Computed values

Compound & Space group & Theory & Logarithmic derivative of the magnetic moment with respect to volume & Modulus of hydrostatic compression [GPa] \\
\hline
tetragonal Zr4FeAl intermetallic & P4/mcc, no. 124 & DFT (r2SCAN) & 1.63 & 105 \\
MnNiAl12 & Amm2 & DFT (r2SCAN) & 5.47 & 99.4 \\
tetragonal MgVPd2 intermetallic & P4/mmm, no. 123 & DFT (r2SCAN) & 1.29 & 126 \\
tetragonal lanthanum scandium zirconium oxide La2ScZrO & P4/mmm, no. 123 & DFT (r2SCAN) & 2.68 & 63.1 \\